Simulation summary

Y2Ir3Pd2B4 in Fmmm by DFT (r2SCAN) -> 44 component of the elastic stiffness tensor in Voigt notation 85.3 GPa, 55 component of the elastic stiffness tensor in Voigt notation 60.9 GPa, 66 component of the elastic stiffness tensor in Voigt notation 79.4 GPa
Ag₅PS₄Cl₂ in Amm2, No. 38 by DFT (r2SCAN) -> 44 component of the elastic stiffness tensor in Voigt notation 11.8 GPa, 55 component of the elastic stiffness tensor in Voigt notation 10.8 GPa, 66 component of the elastic stiffness tensor in Voigt notation 3.3 GPa
C₁₄H₁₄CdO₈ in P-1, No. 2 by r2SCAN+rVV10 -> 44 component of the elastic stiffness tensor in Voigt notation 21.9 GPa, 55 component of the elastic stiffness tensor in Voigt notation 14.6 GPa, 66 component of the elastic stiffness tensor in Voigt notation 7.4 GPa, 14 component of the elastic stiffness tensor in Voigt notation -5.9 GPa, 15 component of the elastic stiffness tensor in Voigt notation 5.1 GPa, 16 component of the elastic stiffness tensor in Voigt notation -6.1 GPa
NbThN₃ in Cmcm, No. 63 by DFT (r2SCAN) -> 11 component of the elastic stiffness tensor in Voigt notation 314 GPa, 12 component of the elastic stiffness tensor in Voigt notation 144 GPa, 13 component of the elastic stiffness tensor in Voigt notation 153 GPa, 22 component of the elastic stiffness tensor in Voigt notation 262 GPa, 23 component of the elastic stiffness tensor in Voigt notation 69.4 GPa, 33 component of the elastic stiffness tensor in Voigt notation 298 GPa
PdRhNiHf in Pmmm, No. 47 by DFT (r2SCAN) -> 11 component of the elastic stiffness tensor in Voigt notation 313 GPa, 12 component of the elastic stiffness tensor in Voigt notation 174 GPa, 13 component of the elastic stiffness tensor in Voigt notation 159 GPa, 22 component of the elastic stiffness tensor in Voigt notation 301 GPa, 23 component of the elastic stiffness tensor in Voigt notation 144 GPa, 33 component of the elastic stiffness tensor in Voigt notation 293 GPa
PbCdRbCs in P2₁/m, No. 11 by DFT (r2SCAN) -> 46 component of the elastic stiffness tensor in Voigt notation 2.6 GPa
ordered Sc₂Se₀.₅S₂.₅ in C2/m, No. 12 by DFT (r2SCAN) -> 11 component of the elastic stiffness tensor in Voigt notation 140 GPa, 12 component of the elastic stiffness tensor in Voigt notation 31.9 GPa, 13 component of the elastic stiffness tensor in Voigt notation 32.8 GPa, 22 component of the elastic stiffness tensor in Voigt notation 138 GPa, 23 component of the elastic stiffness tensor in Voigt notation 30.4 GPa, 33 component of the elastic stiffness tensor in Voigt notation 78.0 GPa
ZnCa₂Ge in P2₁/m, No. 11 by DFT (r2SCAN) -> 11 component of the elastic stiffness tensor in Voigt notation 84.1 GPa, 12 component of the elastic stiffness tensor in Voigt notation 27.7 GPa, 13 component of the elastic stiffness tensor in Voigt notation 20.2 GPa, 22 component of the elastic stiffness tensor in Voigt notation 92.4 GPa, 23 component of the elastic stiffness tensor in Voigt notation 31.5 GPa, 33 component of the elastic stiffness tensor in Voigt notation 65.2 GPa
MgSrBaS₃ in Pnma, No. 62 by r2SCAN+rVV10 -> 11 component of the elastic stiffness tensor in Voigt notation 85.1 GPa, 12 component of the elastic stiffness tensor in Voigt notation 34.2 GPa, 13 component of the elastic stiffness tensor in Voigt notation 34.1 GPa, 22 component of the elastic stiffness tensor in Voigt notation 92.1 GPa, 23 component of the elastic stiffness tensor in Voigt notation 26.7 GPa, 33 component of the elastic stiffness tensor in Voigt notation 84.8 GPa
CrBiAsO₆ in C2, No. 5 by r2SCAN+U -> 44 component of the elastic stiffness tensor in Voigt notation 60.8 GPa, 55 component of the elastic stiffness tensor in Voigt notation 77.9 GPa, 66 component of the elastic stiffness tensor in Voigt notation 63.7 GPa, 15 component of the elastic stiffness tensor in Voigt notation 31.5 GPa, 25 component of the elastic stiffness tensor in Voigt notation -26.2 GPa, 35 component of the elastic stiffness tensor in Voigt notation 8.6 GPa
AlAgTeSe in Cc, No. 9 by r2SCAN+rVV10 -> 44 component of the elastic stiffness tensor in Voigt notation 23.7 GPa, 55 component of the elastic stiffness tensor in Voigt notation 22.4 GPa, 66 component of the elastic stiffness tensor in Voigt notation 12.5 GPa, 15 component of the elastic stiffness tensor in Voigt notation -1.5 GPa, 25 component of the elastic stiffness tensor in Voigt notation 1.9 GPa, 35 component of the elastic stiffness tensor in Voigt notation -0.4 GPa
CuNb₂Si₂ in Immm, No. 71 by DFT (r2SCAN) -> 11 component of the elastic stiffness tensor in Voigt notation 302 GPa, 12 component of the elastic stiffness tensor in Voigt notation 150 GPa, 13 component of the elastic stiffness tensor in Voigt notation 126 GPa, 22 component of the elastic stiffness tensor in Voigt notation 299 GPa, 23 component of the elastic stiffness tensor in Voigt notation 123 GPa, 33 component of the elastic stiffness tensor in Voigt notation 384 GPa
AgAt in F-43m, No. 216 by r2SCAN+rVV10 -> 11 component of the elastic stiffness tensor in Voigt notation 32.4 GPa, 12 component of the elastic stiffness tensor in Voigt notation 29.0 GPa, 44 component of the elastic stiffness tensor in Voigt notation 6.0 GPa
AgPtLa₂Ge₄ in Amm2, No. 38 by DFT (r2SCAN) -> 44 component of the elastic stiffness tensor in Voigt notation 43.7 GPa, 55 component of the elastic stiffness tensor in Voigt notation 39.5 GPa, 66 component of the elastic stiffness tensor in Voigt notation 40.2 GPa
Al₃Cu₂La₂ in C2/m, No. 12 by DFT (r2SCAN) -> 44 component of the elastic stiffness tensor in Voigt notation 54.9 GPa, 55 component of the elastic stiffness tensor in Voigt notation 32.1 GPa, 66 component of the elastic stiffness tensor in Voigt notation 47.4 GPa, 15 component of the elastic stiffness tensor in Voigt notation -8.6 GPa, 25 component of the elastic stiffness tensor in Voigt notation -4.4 GPa, 35 component of the elastic stiffness tensor in Voigt notation 11.9 GPa
FeIn2Se4 in I-42m by r2SCAN+rVV10 -> 11 component of the elastic stiffness tensor in Voigt notation 48.3 GPa, 12 component of the elastic stiffness tensor in Voigt notation 31.7 GPa, 13 component of the elastic stiffness tensor in Voigt notation 27.9 GPa, 33 component of the elastic stiffness tensor in Voigt notation 50.1 GPa, 44 component of the elastic stiffness tensor in Voigt notation 25.8 GPa, 66 component of the elastic stiffness tensor in Voigt notation 29.5 GPa
MgCa₂O₃ in Immm, No. 71 by DFT (r2SCAN) -> 44 component of the elastic stiffness tensor in Voigt notation 88.6 GPa, 55 component of the elastic stiffness tensor in Voigt notation 76.6 GPa, 66 component of the elastic stiffness tensor in Voigt notation 89.9 GPa
SrTlPS₄ in Pnma, No. 62 by r2SCAN+rVV10 -> 11 component of the elastic stiffness tensor in Voigt notation 32.7 GPa, 12 component of the elastic stiffness tensor in Voigt notation 15.7 GPa, 13 component of the elastic stiffness tensor in Voigt notation 28.5 GPa, 22 component of the elastic stiffness tensor in Voigt notation 65.4 GPa, 23 component of the elastic stiffness tensor in Voigt notation 15.3 GPa, 33 component of the elastic stiffness tensor in Voigt notation 41.1 GPa
RuB in I4₁md, No. 109 by DFT (r2SCAN) -> 11 component of the elastic stiffness tensor in Voigt notation 596 GPa, 12 component of the elastic stiffness tensor in Voigt notation 211 GPa, 13 component of the elastic stiffness tensor in Voigt notation 186 GPa, 33 component of the elastic stiffness tensor in Voigt notation 521 GPa, 44 component of the elastic stiffness tensor in Voigt notation 109 GPa, 66 component of the elastic stiffness tensor in Voigt notation 168 GPa
BiAu₂Ho₅ in I4/mcm, No. 140 by DFT (r2SCAN) -> 11 component of the elastic stiffness tensor in Voigt notation 102 GPa, 12 component of the elastic stiffness tensor in Voigt notation 52.7 GPa, 13 component of the elastic stiffness tensor in Voigt notation 54.5 GPa, 33 component of the elastic stiffness tensor in Voigt notation 91.7 GPa, 44 component of the elastic stiffness tensor in Voigt notation 41.5 GPa, 66 component of the elastic stiffness tensor in Voigt notation 16.9 GPa
PrSbO₄ in P2₁/c, No. 14 by DFT (r2SCAN) -> 11 component of the elastic stiffness tensor in Voigt notation 151 GPa, 12 component of the elastic stiffness tensor in Voigt notation 55.5 GPa, 13 component of the elastic stiffness tensor in Voigt notation 80.0 GPa, 22 component of the elastic stiffness tensor in Voigt notation 147 GPa, 23 component of the elastic stiffness tensor in Voigt notation 65.3 GPa, 33 component of the elastic stiffness tensor in Voigt notation 214 GPa
K3Ce(PO4)2 in P21/m by r2SCAN+U -> 11 component of the elastic stiffness tensor in Voigt notation 89.4 GPa, 12 component of the elastic stiffness tensor in Voigt notation 28.4 GPa, 13 component of the elastic stiffness tensor in Voigt notation 34.7 GPa, 22 component of the elastic stiffness tensor in Voigt notation 97.9 GPa, 23 component of the elastic stiffness tensor in Voigt notation 34.8 GPa, 33 component of the elastic stiffness tensor in Voigt notation 134 GPa
C₂H₆O₆P₂Pu in P2₁/c, No. 14 by r2SCAN+rVV10 -> 11 component of the elastic stiffness tensor in Voigt notation 31.1 GPa, 12 component of the elastic stiffness tensor in Voigt notation 9.0 GPa, 13 component of the elastic stiffness tensor in Voigt notation 15.7 GPa, 22 component of the elastic stiffness tensor in Voigt notation 37.8 GPa, 23 component of the elastic stiffness tensor in Voigt notation 13.4 GPa, 33 component of the elastic stiffness tensor in Voigt notation 37.8 GPa
FeCoAlSi in F-43m by DFT (r2SCAN) -> 11 component of the elastic stiffness tensor in Voigt notation 361 GPa, 12 component of the elastic stiffness tensor in Voigt notation 142 GPa, 44 component of the elastic stiffness tensor in Voigt notation 159 GPa